NbNiTeSe (Pmna); r2SCAN+rVV10; intensity reflection coefficient at 450 nm 40 %; intensity reflection coefficient at 550 nm 43 %; intensity reflection coefficient at 633 nm 41 %; intensity reflection coefficient at 650 nm 41 %
AuCu2Pt3 (Fddd); r2SCAN; intensity reflection coefficient at 450 nm 60 %; intensity reflection coefficient at 550 nm 65 %; intensity reflection coefficient at 633 nm 69 %; intensity reflection coefficient at 650 nm 69 %
ordered MgHf0.5Zr0.5 (P21/m); r2SCAN; intensity reflection coefficient at 450 nm 61 %; intensity reflection coefficient at 550 nm 65 %; intensity reflection coefficient at 633 nm 62 %; intensity reflection coefficient at 650 nm 60 %
Pb3CdCa5 (P63/mcm); r2SCAN; intensity reflection coefficient at 450 nm 57 %; intensity reflection coefficient at 550 nm 55 %; intensity reflection coefficient at 633 nm 48 %; intensity reflection coefficient at 650 nm 49 %
SnZnLa2 (P4/mmm); r2SCAN; intensity reflection coefficient at 450 nm 52 %; intensity reflection coefficient at 550 nm 56 %; intensity reflection coefficient at 633 nm 58 %; intensity reflection coefficient at 650 nm 58 %
Bi2Ac4N2S (C2/m); r2SCAN+rVV10; intensity reflection coefficient at 450 nm 36 %; intensity reflection coefficient at 550 nm 32 %; intensity reflection coefficient at 633 nm 31 %; intensity reflection coefficient at 650 nm 30 %
SnRhPd2 (I-4m2); r2SCAN; intensity reflection coefficient at 450 nm 52 %; intensity reflection coefficient at 550 nm 57 %; intensity reflection coefficient at 633 nm 57 %; intensity reflection coefficient at 650 nm 57 %
In2AuRh2 (P4/mbm); r2SCAN; intensity reflection coefficient at 450 nm 41 %; intensity reflection coefficient at 550 nm 54 %; intensity reflection coefficient at 633 nm 57 %; intensity reflection coefficient at 650 nm 57 %
InY2Si2 (Pbam); r2SCAN; intensity reflection coefficient at 450 nm 51 %; intensity reflection coefficient at 550 nm 54 %; intensity reflection coefficient at 633 nm 55 %; intensity reflection coefficient at 650 nm 55 %
Zr4NS5 (C2/m); r2SCAN; intensity reflection coefficient at 450 nm 36 %; intensity reflection coefficient at 550 nm 42 %; intensity reflection coefficient at 633 nm 51 %; intensity reflection coefficient at 650 nm 50 %
Ir3ScGe7 (R-3c); r2SCAN; intensity reflection coefficient at 450 nm 50 %; intensity reflection coefficient at 550 nm 50 %; intensity reflection coefficient at 633 nm 52 %; intensity reflection coefficient at 650 nm 52 %
Ti6Si2S (P-62m); r2SCAN; intensity reflection coefficient at 450 nm 51 %; intensity reflection coefficient at 550 nm 49 %; intensity reflection coefficient at 633 nm 60 %; intensity reflection coefficient at 650 nm 61 %